Calculated properties

| Compound | Case | Functional | Remark | Result |
|---|---|---|---|---|
| α-cristobalite SiO2(101) with 4.9 single silanols per nm² | reaction Si-O-H* + SiCl4 → Si-O-SiCl3* + HCl (next cycle's ligand exchange; following O-H* + SiCl4 → O-SiCl3* + HCl and then O-SiCl3* + H2O → O-SiCl2(OH)* + HCl and then O-SiCl2(OH)* + H2O → O-SiCl(OH)2* + HCl and then O-SiCl(OH)2* + H2O → O-Si(OH)3* + HCl; the grafted Si is bonded to one O of the surface), 1.63 nm² cell | transition-state theory on HSE06-D3(BJ)//r2SCAN+rVV10 with a ωB97M-V cluster correction | r2SCAN+rVV10 missed its lab check on barriers; a higher saddle may lie on the way | log10 of the rate constant of crossing the barrier in s⁻¹ (from the adsorbed state, 300 °C) 4.1; log10 of the rate constant of crossing the barrier in s⁻¹ (from the adsorbed state, 400 °C) 5.2 |
| bare Cu(110) facet | reaction Ti(NMe2)4 → Ti(NMe2)3* + NMe2* (dissociative adsorption), lateral cell area of 1.08 nm² | transition-state theory on rev-vdW-DF2//r2SCAN+rVV10 | r2SCAN+rVV10 missed its lab check on barriers; a structure isn't fully relaxed; crowded by its periodic images | log10 of the rate constant of crossing the barrier in s⁻¹ (from the adsorbed state, 100 °C) 3.0; log10 of the rate constant of crossing the barrier in s⁻¹ (from the adsorbed state, 200 °C) 5.1; log10 of the rate constant of crossing the barrier in s⁻¹ (from the adsorbed state, 300 °C) 6.4; log10 of the rate constant of crossing the barrier in s⁻¹ (from the adsorbed state, 400 °C) 7.4 |
| otherwise H-passivated Ge(001)-2×1 surface | reaction Br* + H* → HBr(g) (recombinative desorption) at neighbouring atoms of two dimers in one row (Ge-Br and Sn-H), lateral cell area of 2.56 nm² | transition-state theory on r2SCAN+rVV10 | this method missed its lab check on barriers; the products lie above the transition state; the saddle may be that of another motion | log10 of the rate constant of crossing the barrier in s⁻¹ (300 °C) -1.4; log10 of the rate constant of crossing the barrier in s⁻¹ (400 °C) 0.9; log10 of the rate constant of crossing the barrier in s⁻¹ (500 °C) 2.6 |
| β-Si3N4(0001) terminated with 6.0 NH2 and 6.0 NH groups per nm² | reaction N-SiMe(NMe2)2* + NH3 → N-SiMe(NH2)(NMe2)* + HNMe2 (co-reactant's ligand exchange; following N-H* + SiMe(NMe2)3 → N-SiMe(NMe2)2* + HNMe2; the grafted Si is bonded to one NH of the surface), lateral cell size 1.50 nm² | transition-state theory on HSE06-D3(BJ)//r2SCAN+rVV10 with a CCSD(T) cluster correction | r2SCAN+rVV10 missed its lab check on barriers | log10 of the rate constant of crossing the barrier in s⁻¹ (from the adsorbed state, 300 °C) -4.2; log10 of the rate constant of crossing the barrier in s⁻¹ (from the adsorbed state, 400 °C) -2.0 |